wurtzite ZnO in P63mc, Mo on Zn's site; DD-RSH-CAM (remark: this charge state isn't settled); shortest Mo–O bond length, q = +4: 1.73 Å; Mo off-site displacement, q = +4: 0.02 Å; shortest Mo–O bond length, q = +3: 1.77 Å; Mo off-site displacement, q = +3: 0.28 Å; shortest Mo–O bond length, q = +2: 1.90 Å; Mo off-site displacement, q = +2: 0.15 Å